DFT results

compound & symmetry & theory & result & experiment \\
\hline
L10 CoNi & - & GGA-PBE & density 8.95 g/cm³; energy above competing phases 17 meV/atom; cohesive energy 4.89 eV/atom; states at Fermi level 1.07 per eV per atom & - \\
monoclinic Li$_{4}$VI$_{6}$F & Cm & r2SCAN+U+rVV10 & density 4.08 g/cm³; energy above competing phases 69 meV/atom & - \\
NbMnAl & P-62m & r2SCAN meta-GGA & density 6.09 g/cm³; cohesive energy 4.64 eV/atom; states at Fermi level 0.448 per eV per atom & - \\
hexagonal HfPd$_{3}$ & P6$_{3}$/mmc & GGA-PBE & density 12.75 g/cm³; energy above competing phases 33 meV/atom; cohesive energy 5.22 eV/atom; states at Fermi level 0.35 per eV per atom & - \\
KV3O6 & P1 & r2SCAN+U & density 3.33 g/cm³; energy above competing phases 66 meV/atom & - \\
hexagonal Y$_{2}$CuTiO$_{6}$ & P$\bar{6}$m2 & r2SCAN+U & density 5.06 g/cm³; energy above competing phases 180 meV/atom; states at Fermi level 0.13 per eV per atom & - \\
CuO & P42/mmc & r2SCAN meta-GGA & density 6.09 g/cm³ & CuO (C2/c): density 6.45 g/cm³ (298 K) \\
tetragonal LuPaF$_{8}$ & P$\bar{4}$2m & r2SCAN+U & density 7.28 g/cm³ & - \\
orthorhombic MgVSiO$_{4}$ & Pnma & r2SCAN meta-GGA & density 3.75 g/cm³; energy above competing phases 11 meV/atom; cohesive energy 6.04 eV/atom & - \\
trigonal ThOsI & P$\bar{3}$m1 & r2SCAN+rVV10 & density 9.78 g/cm³; energy above competing phases 50 meV/atom; cohesive energy 6.29 eV/atom; states at Fermi level 0.54 per eV per atom & - \\
cubic BaSrTiTcO$_{6}$ & F$\bar{4}$3m & r2SCANh & density 6.21 g/cm³ & - \\
KB5O7(OH)2·H2O & P21/c & r2SCAN+rVV10 & density 2.20 g/cm³; energy above competing phases -6 meV/atom; cohesive energy 5.69 eV/atom & - \\